DFT results

1. BaIrV₂O₈ in P3̄, trigonal: DFT-r2SCAN mean Bader basin volume V_Bader of Ba 24.3 Å³, mean Bader basin volume V_Bader of Ir 11.8 Å³, mean Bader basin volume V_Bader of V 7.8 Å³, mean Bader basin volume V_Bader of O 15.6 Å³
2. Rh2Be7 in Cmcm: DFT-r2SCAN mean Bader basin volume V_Bader of Rh 24.9 Å³, mean Bader basin volume V_Bader of Be 2.3 Å³
3. Ca₅SnCl₁₂ in C2/m, monoclinic: r2SCAN+rVV10 mean Bader basin volume V_Bader of Ca 13.3 Å³, mean Bader basin volume V_Bader of Sn 22.6 Å³, mean Bader basin volume V_Bader of Cl 33.8 Å³
4. LaScNi₂Sn₂ in P3̄m1, trigonal: DFT-r2SCAN mean Bader basin volume V_Bader of La 24.2 Å³, mean Bader basin volume V_Bader of Sc 11.0 Å³, mean Bader basin volume V_Bader of Ni 18.3 Å³, mean Bader basin volume V_Bader of Sn 26.9 Å³
5. Tl₄I₃F in Immm, orthorhombic: r2SCAN+rVV10 mean Bader basin volume V_Bader of Tl 32.2 Å³, mean Bader basin volume V_Bader of I 50.1 Å³, mean Bader basin volume V_Bader of F 17.3 Å³
6. FeIr in C2/m, monoclinic: DFT-r2SCAN mean Bader basin volume V_Bader of Fe 10.0 Å³, mean Bader basin volume V_Bader of Ir 16.6 Å³
7. RbPdAuCl₆ in Cm, monoclinic: r2SCAN+rVV10 mean Bader basin volume V_Bader of Rb 26.1 Å³, mean Bader basin volume V_Bader of Pd 21.7 Å³, mean Bader basin volume V_Bader of Au 23.1 Å³, mean Bader basin volume V_Bader of Cl 28.7 Å³
8. Ca2IrGa12 in P4/mmm: DFT-r2SCAN mean Bader basin volume V_Bader of Ca 14.6 Å³, mean Bader basin volume V_Bader of Ir 23.2 Å³, mean Bader basin volume V_Bader of Ga 19.6 Å³
9. Ag₇Au₅ in Pmm2, orthorhombic: DFT-r2SCAN mean Bader basin volume V_Bader of Ag 16.4 Å³, mean Bader basin volume V_Bader of Au 18.7 Å³
10. C₁₈H₂₀N₄O₈ in P1̄, triclinic: r2SCAN+rVV10 mean Bader basin volume V_Bader of C 8.9 Å³, mean Bader basin volume V_Bader of H 4.5 Å³, mean Bader basin volume V_Bader of O 17.5 Å³, mean Bader basin volume V_Bader of N 14.5 Å³
11. CrMnRuSb in F4̄3m, cubic: DFT-r2SCAN mean Bader basin volume V_Bader of Cr 12.0 Å³, mean Bader basin volume V_Bader of Mn 11.8 Å³, mean Bader basin volume V_Bader of Ru 18.2 Å³, mean Bader basin volume V_Bader of Sb 19.3 Å³
12. ScZrZn in I4mm, tetragonal: DFT-r2SCAN mean Bader basin volume V_Bader of Sc 13.4 Å³, mean Bader basin volume V_Bader of Zr 24.1 Å³, mean Bader basin volume V_Bader of Zn 23.4 Å³
13. C₁₅H₆BrF₄N in P1̄, triclinic: r2SCAN+rVV10 mean Bader basin volume V_Bader of C 9.7 Å³, mean Bader basin volume V_Bader of H 6.4 Å³, mean Bader basin volume V_Bader of N 23.4 Å³, mean Bader basin volume V_Bader of Br 35.0 Å³, mean Bader basin volume V_Bader of F 14.2 Å³
14. Y₂NiGa₂ in C2/m, monoclinic: DFT-r2SCAN mean Bader basin volume V_Bader of Y 16.7 Å³, mean Bader basin volume V_Bader of Ni 19.5 Å³, mean Bader basin volume V_Bader of Ga 24.6 Å³
15. Ni3RhCu in P21/m: DFT-r2SCAN mean Bader basin volume V_Bader of Ni 10.8 Å³, mean Bader basin volume V_Bader of Rh 14.3 Å³, mean Bader basin volume V_Bader of Cu 10.9 Å³
16. AgSnTeS₄ in Imma, orthorhombic: DFT-r2SCAN mean Bader basin volume V_Bader of Ag 22.8 Å³, mean Bader basin volume V_Bader of Sn 17.0 Å³, mean Bader basin volume V_Bader of Te 21.3 Å³, mean Bader basin volume V_Bader of S 26.8 Å³